Calculated properties

When a Cl atom (bonded to B) of intact adsorbed BCl2 on adsorbate-free Cu (111) facet (coverage 1.14 × 10¹⁴ cm⁻²) is calculated with RPBE ΔSCF on r²SCAN+rVV10 geometries (remark: not checked against measurements), the ΔBE(Cl 2p3/2) vs. Cl bonded to H in HCl(g) (adsorbate-free surface work function Φ added) is -3.69 eV.